Simulation summary

At the HSE06+D3 level, BF2 (P2_1/c, No. 14) (at 0.5 GPa) shows a calculated band-gap energy of 6.81 eV.
According to HSE, TiTe3Se (Ama2, No. 40) has a calculated band-gap energy of 0.00 eV.
According to mTASK, 3R delafossite YCuO2 has a calculated band-gap energy of 3.73 eV. In experiments on YCuO2 (phase not stated), the optical gap is 3.5 eV.
At the MS-B86bl level, Ga3AlPSb3 (R3m, No. 160) (+0.5% (0001) biaxial strain) shows a calculated band-gap energy of 0.00 eV.
At the GGA-PBEsol level, TaWMo3 (Cm, No. 8) (-3.6% (001) biaxial strain) shows a calculated band-gap energy of 0.00 eV.
According to HSE, Sr2ZrPbO6 (I4/m, No. 87) (same cell size and shape as Sr2ZrRuO6) has a calculated band-gap energy of 4.57 eV.
According to HSE, Ta7Pt6 (R-3m, No. 166) (under uniaxial strain of -0.5% in the [11-20] direction) has a calculated band-gap energy of 0.00 eV.
At the LAK level, Ga2AlN2P (P6_3mc, No. 186) shows a calculated band-gap energy of 0.00 eV.
According to GGA-PBEsol, Cu5Rh7 (P3m1, No. 156) has a calculated band-gap energy of 0.00 eV.
At the r²SCAN level, KTaSe2 (P63/mmc) shows a calculated band-gap energy of 0.86 eV.
At the HSE level, NbTi2SSe5 (P3m1, No. 156) shows a calculated band-gap energy of 0.00 eV.
According to HSE, Fr3YLu2S6 (C2/m, No. 12) (at 4 GPa) has a calculated band-gap energy of 2.80 eV.
At the WC level, Ba2HfZrF12 (C222, No. 21) shows a calculated band-gap energy of 6.66 eV.
At the DFT-LDA level, TiMo7 (Cmmm, No. 65) (-2% (100) biaxial strain) shows a calculated band-gap energy of 0.00 eV.
According to rSCAN, Ti2Ta2W2C3 (C2/m, No. 12) has a calculated band-gap energy of 0.00 eV.
According to HSE, Ag2CdGeSe3Te (Cm, No. 8) has a calculated band-gap energy of 0.69 eV.
According to OFR2, Ge7C (Pmm2, No. 25) (+2% (010) biaxial strain) has a calculated band-gap energy of 0.00 eV.
At the DD-RSH-CAM level, AuZrPO5 (C2/c, No. 15) shows a calculated band-gap energy of 5.16 eV.
According to DD-r²SCANH, B2SbAs (P-4m2, No. 115) has a calculated band-gap energy of 1.13 eV.
At the GW (G0W0@PBE) level, ScGaAlN3 (P3m1) (+3.6% shear strain between [0001] and [11-20]) shows a calculated band-gap energy of 2.43 eV.
According to B1WC, Rb3CoH6 (Fm-3m) (+2.4% biaxial strain in the (111) plane, other dimensions held) has a calculated band-gap energy of 3.78 eV.
According to GW (G0W0@r²SCAN), Zn2SnPbW2O12 (P-3) (on the lattice of Zn2SnGeW2O12) has a calculated band-gap energy of 3.02 eV.
At the DFT-LDA level, FeRh3Al2 (P4/mmm, No. 123) shows a calculated band-gap energy of 0.00 eV.
According to MS-PBEl, LaNi2In (Amm2, No. 38) has a calculated band-gap energy of 0.00 eV.